* Y2ScCu3Ga4 (P-4m2): r²SCAN resistivity times mean free path along worst axis 64.4 ×10⁻¹⁶ Ω m²
* CaIrAs (#63): r²SCAN resistivity times mean free path along worst axis 50.4 ×10⁻¹⁶ Ω m²
* La12Ni5Ga (#71): r²SCAN resistivity times mean free path along worst axis 32.0 ×10⁻¹⁶ Ω m²
* Y5Cu2 (#15): r²SCAN resistivity times mean free path along worst axis 57.4 ×10⁻¹⁶ Ω m²
* BaMg2Au4Al (#166): r²SCAN resistivity times mean free path along worst axis 33.0 ×10⁻¹⁶ Ω m²
* Hf4Ni15Sn (P4/mmm): r²SCAN resistivity times mean free path along worst axis 136 ×10⁻¹⁶ Ω m²
* LaYIr2P2O2 (#99): r²SCAN resistivity times mean free path along worst axis 612 ×10⁻¹⁶ Ω m²
* ScMg4In5 (P4/mmm): r²SCAN resistivity times mean free path along worst axis 26.7 ×10⁻¹⁶ Ω m²
* La4Rh3Ga16 (P4/mmm): r²SCAN resistivity times mean free path along worst axis 76.3 ×10⁻¹⁶ Ω m²
* Y2Rh5InGa2 (#127): r²SCAN resistivity times mean free path along worst axis 29.5 ×10⁻¹⁶ Ω m²
* Rh6Zn5Ga (#65): r²SCAN resistivity times mean free path along worst axis 9.19 ×10⁻¹⁶ Ω m²
* Au2HfGa (#139): r²SCAN resistivity times mean free path along worst axis 14.4 ×10⁻¹⁶ Ω m²
* CaYSn2 (#26): r²SCAN resistivity times mean free path along worst axis 45.4 ×10⁻¹⁶ Ω m²
* Y5Ru2Te2 (#64): r2SCAN+rVV10 resistivity times mean free path along worst axis 195 ×10⁻¹⁶ Ω m²
* YZrNi8B2 (#191): r²SCAN resistivity times mean free path along worst axis 22.0 ×10⁻¹⁶ Ω m²
* Nb4InB2P (P-6m2): r²SCAN resistivity times mean free path along worst axis 54.9 ×10⁻¹⁶ Ω m²
* Ti3Ta2Mo (#2): r²SCAN resistivity times mean free path along worst axis 14.0 ×10⁻¹⁶ Ω m²
* MoPt3 (P4/mmm): r²SCAN resistivity times mean free path along worst axis 12.0 ×10⁻¹⁶ Ω m²
* Mg6IrPt5 (P2/m): r²SCAN resistivity times mean free path along worst axis 17.5 ×10⁻¹⁶ Ω m²
* Ti3MnCu2Al3 (#189): r²SCAN resistivity times mean free path along worst axis 21.6 ×10⁻¹⁶ Ω m²
* La6RuRh (#148): r²SCAN resistivity times mean free path along worst axis 29.3 ×10⁻¹⁶ Ω m²
* NbRh3 (#194): r²SCAN resistivity times mean free path along worst axis 9.85 ×10⁻¹⁶ Ω m²
* Hf3O (#167): r²SCAN resistivity times mean free path along worst axis 56.9 ×10⁻¹⁶ Ω m²
* ZnGa2Sn2 (#127): r²SCAN resistivity times mean free path along worst axis 12.0 ×10⁻¹⁶ Ω m²
* Sr3Au4Si2 (#12): r²SCAN resistivity times mean free path along worst axis 109 ×10⁻¹⁶ Ω m²
* YAu2Ga (R-3m): r²SCAN resistivity times mean free path along worst axis 14.6 ×10⁻¹⁶ Ω m²
* Cr9Ru4 (#166): r²SCAN resistivity times mean free path along worst axis 45.3 ×10⁻¹⁶ Ω m²
* La8GaBi5 (#82): r2SCAN+rVV10 resistivity times mean free path along worst axis 69.4 ×10⁻¹⁶ Ω m², spin polarisation of current 54 %
* HfZnGa (#74): r²SCAN resistivity times mean free path along worst axis 21.1 ×10⁻¹⁶ Ω m²
* Ti6Pt5Cu (#12): r²SCAN resistivity times mean free path along worst axis 18.0 ×10⁻¹⁶ Ω m²
* Mg8Rh2Pd (#12): r²SCAN resistivity times mean free path along worst axis 16.6 ×10⁻¹⁶ Ω m²
* SrAu3Ga5 (#63): r²SCAN resistivity times mean free path along worst axis 31.6 ×10⁻¹⁶ Ω m²